crystal; symmetry; case; functional; remark; result; lab value
In₂GaBAl₄N₈; Cm, no. 8; -; GGA-PBEsol; -; "hole effective mass (harmonic mean over directions) 0.720 m₀; ΔH_mix relative to InGaAl₂N₄ (Pm) and InBAl₂N₄ (Pm) 20.74 meV atom⁻¹"; -
ordered Na₀.₅Li₀.₅TaO₃; R3, no. 146; -; GGA-PBEsol; -; hole effective mass (harmonic mean over directions) 2.626 m₀; -
2H beta-gallium selenide; -; -; LDA (VWN); -; hole effective mass (harmonic mean over directions) 0.172 m₀; hole mass = 0.2 m_e (hexagonal, along c)
MgCdZnTe3; P3m1; -; PBE+D3; -; hole effective mass (harmonic mean over directions) 0.235 m₀; -
Hf₂ZrS₄Se₂; C2/m, no. 12; -; LDA; -; hole effective mass (harmonic mean over directions) 0.456 m₀; -
SnPtS2Se2; C2/m; sheet, 3 layers; PBE+D3(BJ); -; hole effective mass (harmonic mean over directions) 0.320 m₀; -
GaBAl₄N₆; Cm, no. 8; -; GGA-PBE; -; "hole effective mass (harmonic mean over directions) 0.754 m₀; highest zone-center phonon frequency of the computed cell 864.3 cm-1"; -
PbZnTe₂; P6₃mc, no. 186; -; PBE+D3(BJ); -; hole effective mass (harmonic mean over directions) 0.323 m₀; -
Bi₈O₈TeSe₃; C2/m, no. 12; -; GGA-PBEsol; doubtful: the gap is so narrow that the bands may be inverted; hole effective mass (harmonic mean over directions) 0.426 m₀; -
ScGa₂Al₃N₆; Cm, no. 8; -; r²SCAN; -; hole effective mass (harmonic mean over directions) 2.779 m₀; -
MgCdZn4O6; P3; -; GGA-PBEsol; -; "hole effective mass (harmonic mean over directions) 0.484 m₀; Hill-averaged shear modulus GH 35.69 GPa; aggregate Young's modulus Y (VRH) 98.25 GPa; highest zone-center phonon frequency of the computed cell 563.6 cm-1; ΔH_mix relative to MgZn₂O₃ (P31m) and CdZn₂O₃ (P31m) -6.289 meV atom⁻¹"; -
ordered BiSbSe₀.₅Te₂.₅; C2/m, no. 12; -; r2SCAN+rVV10; doubtful: the gap is so narrow that the bands may be inverted; hole effective mass (harmonic mean over directions) 0.135 m₀; -
ordered InTe₀.₂₅S₀.₂₅Se₀.₅; Cm, no. 8; -; r2SCAN+rVV10; -; hole effective mass (harmonic mean over directions) 0.179 m₀; -
Hf₂PtNiSn₂; R3m, no. 160; -; PW91; -; hole effective mass (harmonic mean over directions) 0.555 m₀; -
In₂AlP₂As; P3m1, no. 156; -; GGA-PBE; -; "hole effective mass (harmonic mean over directions) 0.122 m₀; Hill-averaged shear modulus GH 32.61 GPa; aggregate Young's modulus Y (VRH) 83.15 GPa; elastic modulus C11 110.7 GPa; elastic modulus C12 39.29 GPa"; -
RbAlHf₂S₅O; Amm2, no. 38; -; GGA-PBE; -; hole effective mass (harmonic mean over directions) 0.883 m₀; -
BiSbSeTe2; R3m; sheet, 3 layers; PBE+D3(BJ); doubtful: the gap is so narrow that the bands may be inverted; hole effective mass (harmonic mean over directions) 0.199 m₀; -
ordered Sn₀.₅Ge₀.₅ScSbS₄; C222, no. 21; -; GGA-PBEsol; doubtful: the gap is so narrow that the bands may be inverted; hole effective mass (harmonic mean over directions) 0.096 m₀; -
ordered AlSe₀.₅S₀.₅; P6₃mc, no. 186; two-dimensional structure, 3 ML; optB88-vdW; -; hole effective mass (harmonic mean over directions) 4.656 m₀; -
Rb₄Cl₃F; Pm3̄m, no. 221; -; PBE+D3; doubtful; hole effective mass (harmonic mean over directions) 5.834 m₀; -
Pb₂Si₃C₅; C2, no. 5; -; LDA; -; hole effective mass (harmonic mean over directions) 0.540 m₀; -
YNiSb; F-43m; -; GGA-PBEsol; -; "hole effective mass (harmonic mean over directions) 0.258 m₀; highest zone-center phonon frequency of the computed cell 209.4 cm-1"; -
VCoSi; F4̄3m, no. 216; -; LDA; -; hole effective mass (harmonic mean over directions) 0.659 m₀; -
VNbO₅; Pmc2₁, no. 26; -; vdW-DF2; doubtful: it relaxed to a cell whose proportions differ from the given one's by over 8%; hole effective mass (harmonic mean over directions) 3.219 m₀; -
Ca₄Zr₄S₇O₅; P1, no. 1; -; r²SCAN; doubtful; hole effective mass (harmonic mean over directions) 2.326 m₀; -
B₂CS; -; two-dimensional structure; r2SCAN+rVV10; -; hole effective mass (harmonic mean over directions) 0.389 m₀; -
InGa2Al3As5P; Cm; -; GGA-PBEsol; -; "hole effective mass (harmonic mean over directions) 0.182 m₀; ΔH_mix relative to InGa₂Al₃P₆ (Cm) and InGa₂Al₃As₆ (Cm) 2.014 meV atom⁻¹"; -
ordered MgTe₀.₇₅S₀.₂₅; Pm3̄m, no. 221; -; GGA-PBEsol; -; "hole effective mass (harmonic mean over directions) 0.314 m₀; Hill-averaged shear modulus GH 35.89 GPa; aggregate Young's modulus Y (VRH) 88.36 GPa; highest zone-center phonon frequency of the computed cell 225.5 cm-1; νH 0.231; longitudinal sound velocity vl (polycrystalline) 4.800 km s⁻¹"; -
MoSeS; C2/m; -; PBE+D3(BJ); -; hole effective mass (harmonic mean over directions) 0.834 m₀; -
ordered Sn₀.₇₅Si₀.₂₅SSe; -; two-dimensional structure; LDA; -; hole effective mass (harmonic mean over directions) 0.456 m₀; -
Pb3SSeTe; P3m1; -; GGA-PBE; doubtful; hole effective mass (harmonic mean over directions) 0.104 m₀; -
Zr₃GeSi₂N₈; Pm, no. 6; -; mBJ; doubtful; hole effective mass (harmonic mean over directions) 2.405 m₀; -